First-principles data

Formula & Symmetry & Functional & Result \\
\hline
LiTlO$_2$ & I4$_1$/amd & r²SCAN & mean atoms-in-molecules (AIM) basin volume for Li 3.5 Å³; mean atoms-in-molecules (AIM) basin volume for Tl 15.0 Å³; mean atoms-in-molecules (AIM) basin volume for O 14.7 Å³ \\
MnCo2ZnN & P4/mmm & r²SCAN & mean atoms-in-molecules (AIM) basin volume for Mn 10.3 Å³; mean atoms-in-molecules (AIM) basin volume for Co 11.2 Å³; mean atoms-in-molecules (AIM) basin volume for Zn 13.6 Å³; mean atoms-in-molecules (AIM) basin volume for N 8.2 Å³ \\
Hf$_3$Pd$_4$As$_4$ & Pm & r²SCAN & mean atoms-in-molecules (AIM) basin volume for Hf 13.8 Å³; mean atoms-in-molecules (AIM) basin volume for Pd 18.1 Å³; mean atoms-in-molecules (AIM) basin volume for As 20.9 Å³ \\
AgTeSeBr & P21/c & r2SCAN+rVV10 & mean atoms-in-molecules (AIM) basin volume for Ag 21.8 Å³; mean atoms-in-molecules (AIM) basin volume for Te 30.0 Å³; mean atoms-in-molecules (AIM) basin volume for Se 29.2 Å³; mean atoms-in-molecules (AIM) basin volume for Br 33.3 Å³ \\
Ni$_4$Pd$_5$Pt$_2$ & C2/m & r²SCAN & mean atoms-in-molecules (AIM) basin volume for Ni 10.7 Å³; mean atoms-in-molecules (AIM) basin volume for Pd 14.8 Å³; mean atoms-in-molecules (AIM) basin volume for Pt 16.8 Å³ \\
half-Heusler NbRuSb & F-43m & r²SCAN & mean atoms-in-molecules (AIM) basin volume for Nb 15.4 Å³; mean atoms-in-molecules (AIM) basin volume for Ru 20.1 Å³; mean atoms-in-molecules (AIM) basin volume for Sb 23.0 Å³ \\
TlBa$_3$I$_2$ & Immm & r2SCAN+rVV10 & mean atoms-in-molecules (AIM) basin volume for Tl 62.0 Å³; mean atoms-in-molecules (AIM) basin volume for Ba 32.5 Å³; mean atoms-in-molecules (AIM) basin volume for I 52.8 Å³ \\
Rb3Cd2Cl4F3 & Imm2 & r2SCAN+rVV10 & mean atoms-in-molecules (AIM) basin volume for Rb 26.9 Å³; mean atoms-in-molecules (AIM) basin volume for Cd 14.8 Å³; mean atoms-in-molecules (AIM) basin volume for Cl 32.3 Å³; mean atoms-in-molecules (AIM) basin volume for F 16.6 Å³ \\
Cs$_2$Sc$_2$TeSe$_3$ & P3m1 & r2SCAN+rVV10 & mean atoms-in-molecules (AIM) basin volume for Cs 35.3 Å³; mean atoms-in-molecules (AIM) basin volume for Sc 11.3 Å³; mean atoms-in-molecules (AIM) basin volume for Te 41.7 Å³; mean atoms-in-molecules (AIM) basin volume for Se 35.5 Å³ \\
Nb3Fe8Sn & P3m1 & r²SCAN & mean atoms-in-molecules (AIM) basin volume for Nb 15.0 Å³; mean atoms-in-molecules (AIM) basin volume for Fe 12.8 Å³; mean atoms-in-molecules (AIM) basin volume for Sn 18.8 Å³ \\
AgGaSiSe4 & I-4 & r2SCAN+rVV10 & mean atoms-in-molecules (AIM) basin volume for Ag 22.4 Å³; mean atoms-in-molecules (AIM) basin volume for Ga 14.6 Å³; mean atoms-in-molecules (AIM) basin volume for Si 8.7 Å³; mean atoms-in-molecules (AIM) basin volume for Se 30.9 Å³ \\
YZr$_2$Rh$_2$ & I4/mmm & r²SCAN & mean atoms-in-molecules (AIM) basin volume for Y 18.1 Å³; mean atoms-in-molecules (AIM) basin volume for Zr 16.2 Å³; mean atoms-in-molecules (AIM) basin volume for Rh 29.4 Å³ \\
Mg$_4$Rh$_7$Ge$_6$ & Im-3m & r²SCAN & mean atoms-in-molecules (AIM) basin volume for Mg 5.7 Å³; mean atoms-in-molecules (AIM) basin volume for Rh 19.3 Å³; mean atoms-in-molecules (AIM) basin volume for Ge 17.5 Å³ \\
La$_3$Ti$_2$O$_4$N$_3$ & I-4m2 & r²SCAN & mean atoms-in-molecules (AIM) basin volume for La 18.3 Å³; mean atoms-in-molecules (AIM) basin volume for Ti 7.0 Å³; mean atoms-in-molecules (AIM) basin volume for O 13.0 Å³; mean atoms-in-molecules (AIM) basin volume for N 12.9 Å³ \\
NiScAlO$_4$ & Imma & r2SCAN+U & mean atoms-in-molecules (AIM) basin volume for Ni 8.7 Å³; mean atoms-in-molecules (AIM) basin volume for Sc 7.9 Å³; mean atoms-in-molecules (AIM) basin volume for Al 3.8 Å³; mean atoms-in-molecules (AIM) basin volume for O 13.2 Å³ \\
Sr$_2$RhIrAl$_4$ & Amm2 & r²SCAN & mean atoms-in-molecules (AIM) basin volume for Sr 20.5 Å³; mean atoms-in-molecules (AIM) basin volume for Rh 36.9 Å³; mean atoms-in-molecules (AIM) basin volume for Ir 41.4 Å³; mean atoms-in-molecules (AIM) basin volume for Al 14.4 Å³ \\